{"formula": "CuAl2 (copper dialuminide)", "sg": "I4/mcm, No. 140", "case": "randomly located fluorine interstitial defects (F_i), N_defects/N_sites = 11.9/100", "xc": "GGA-PBEsol", "remark": "a cell changed shape, which a film might not allow", "typical nearest-neighbour F–F separation [Å]": 4.34, "typical distance d(F–Cu) to the closest Cu atom [Å]": 3.24, "typical distance d(F–Al) to the closest Al atom [Å]": 1.81, "typical nearest-neighbour Cu–Cu separation [Å]": 2.55, "typical distance d(Cu–Al) to the closest Al atom [Å]": 2.51, "typical nearest-neighbour Al–Al separation [Å]": 2.73}
{"formula": "Rh (rhodium metal)", "sg": "Fm-3m, No. 225", "case": "F randomly substituted for Rh, N_defects/N_sites = 12.0/100", "xc": "GGA-PBEsol", "remark": "the lattice partly rebuilt itself on relaxing", "typical nearest-neighbour F–F separation [Å]": 2.37, "typical distance d(F–Rh) to the closest Rh atom [Å]": 2.16, "typical nearest-neighbour Rh–Rh separation [Å]": 2.60}